First-principles data

| Formula | Symmetry | System | Functional | Remark | Mean electron mass [electron masses] |
|---|---|---|---|---|---|
| Ge2Sc2Te5 | P-3m1 | - | DFT (PBEsol) | - | 0.50 |
| tetragonal ordered Mg₀.₅Zn₀.₅O | P4̄m2, tetragonal | -1.6% (110) biaxial strain | PBE+D3(BJ) | - | 0.27 |
| tetragonal Y₃Si₆N₁₁ | P4bm, tetragonal | uniaxially strained by +2% along [001] | mBJ | - | 0.95 |
| Cs2BrI | P4/mmm | - | RPBE | - | 0.35 |
| ZrTiO4 | Pmn21 | +1% biaxial strain in the (001) plane | DFT-LDA | - | 0.92 |
| orthorhombic Zr₂PbBaO₆ | Amm2, orthorhombic | -3% (100) biaxial strain | GLLB-SC | - | 0.76 |
| rhombohedral ordered In₀.₅Ga₀.₂₅Al₀.₂₅P | R3m, rhombohedral | - | TPSS | - | 0.11 |
| monoclinic Al₃YO₆ | C2/m, monoclinic | -1.2% (001) biaxial strain | r2SCAN meta-GGA | - | 0.41 |
| orthorhombic Al₂GaPAs₂ | Imm2, orthorhombic | in the unit cell of InAl₂PAs₂ | DFT-LDA | - | 0.09 |
| rhombohedral VIrO₃ | R3c, rhombohedral | - | DFT (PBE) | not the ground state; doubtful: the gap is so narrow that the bands may be inverted | 2.13 |
| monoclinic ordered MoS₁.₂₅Se₀.₇₅ | Cm, monoclinic | -3.6% (100) biaxial strain | vdW-DF2 | doubtful | 0.69 |
| trigonal ordered Mg₀.₂₅Cd₀.₂₅Zn₀.₅S | P3m1, trigonal | uniaxially strained by -0.75% along [112̄0] | PBE+D3(BJ)+U | - | 0.20 |